Simulation summary

Q: What does DFT-r2SCAN give for Ag impurity at the Σ5 (210)[001] symmetric tilt grain boundary in face-centered cubic Ir (on an Ir site at a distance of 3.7 Å from the grain boundary plane, 1 solute atom per 0.83 nm² of boundary) (remark: this method missed its lab check)?
A: The segregation energy relative to a substitutional site in bulk Ir (negative = favorable segregation) is -0.18 eV.